Simulation summary

## HgGaN₃O₆ (R3, rhombohedral)
HSE results
calculated E_gap: 2.64 eV

## KBaAgHfS4 (P-42c)
PBEsol0 results
calculated E_gap: 3.24 eV

## V₅Al₂C₃ (R3̄m, rhombohedral)
HISS results
calculated E_gap: 0.00 eV

## AlAsSiS (P3m1, trigonal), under biaxial strain of -0.5% in the (0001) plane
HSE06+D3 results
calculated E_gap: 1.95 eV

## Pt4NiHg (P4/mmm), on the lattice of Pt4NiZn
AM05+SOC results
calculated E_gap: 0.00 eV

## HfSnS2Se2 (Cm)
r2SCAN+D3(BJ) results
calculated E_gap: 0.00 eV

## hexaiododisilane (R3̄, rhombohedral)
revPBE0 results
calculated E_gap: 4.76 eV

## CoCu₆Al₇ (P2/m, monoclinic), under biaxial strain of +1.5% in the (001) plane
mBEEF results
calculated E_gap: 0.00 eV

## C7H6Cl4N2O2 (Cc), at 4 GPa
DSH results
calculated E_gap: 5.23 eV

## Sn4C2TeSe (P-6m2), at 3 GPa
HISS results
calculated E_gap: 0.00 eV

## FeCo3Pt (P21/m), +1.5% biaxial strain in the (001) plane
HISS results
calculated E_gap: 0.00 eV

## Sc3Ti3P2As3Sb (Cm)
HSE results
calculated E_gap: 0.00 eV